Calculated properties

HSE06 run on RbCsAu4AsP (space group F222) (remark: doubtful: it includes the strain energy of another functional's geometry) finished: enthalpy of mixing ΔH_mix from the I-4m2 end members RbCsAu4P2 and RbCsAu4As2 = 0.437 meV/atom